Computed values

At the r2SCAN+rVV10 level, AgGaSeTe [Cm] (-0.8% uniaxial strain along [001]) shows a density of states within about 0.2 eV of the Fermi level of 0.356 states/eV per atom and a mean Fermi velocity of 6.716 10⁵ m/s.
At the MACE-MPA-0+D3(BJ) (machine-learned potential) level, ZrTiS4 [P-3m1] (+5.4% shear strain between [0001] and [1-100]) shows an energy relative to the unstrained cell of 1.338 meV/atom and a shear stress of 0.383 GPa.
At the r2SCAN level, A15 Mo3Al [Pm-3n] (-2.4% biaxial strain in the (001) plane) shows a density of states within about 0.2 eV of the Fermi level of 0.390 states/eV per atom, an energy relative to the unstrained cell of 30.63 meV/atom and a mean in-plane stress, positive in tension of -13.85 GPa.
At the PBEsol level, a sheet of AsSbSTe2 (-1.5% biaxial strain in its plane) (remark: doubtful) shows an electron affinity of 4.7 eV.
At the rev-vdW-DF2 level, Ge2Si [P3m1] (+4.5% biaxial strain parallel to (0001), zero out-of-plane strain) shows an energy relative to the unstrained cell of 43.88 meV/atom and a mean in-plane stress, positive in tension of 6.075 GPa.
At the LDA level, AlB3N4 [Pm] (+2% uniaxial strain along [100], other dimensions held) shows a calculated smallest direct gap of 3.493 eV.
According to PBE, Ti5Se4 [I4/m] (-1.5% (001) biaxial strain) has a density of states within about 0.2 eV of the Fermi level of 0.709 states/eV per atom, an energy relative to the unstrained cell of 4.440 meV/atom and a mean in-plane stress, positive in tension of -2.757 GPa.
According to HSE06@PBE, NaSbSeTe [R3m] has a calculated band gap of 1.4 eV.